rev-vdW-DF2 gives the band of the antisymmetric Si-O stretch of O bonded to C and Si (mixed with the O-C stretch of CH3 bonded to O; one mode per cell) at the reacting site after the step O-H* + SiPh(OMe)3 → O-SiPh(OMe)2* + MeOH on amorphous SiO2 surface model (OH coverage = 4.1 nm⁻²) (cell covering 1.5 square nanometres) (remark: such values missed their lab check in r2SCAN+rVV10; one small patch, and a learned potential made the glass; the product may have lower forms) a harmonic wavenumber of 810 cm-1.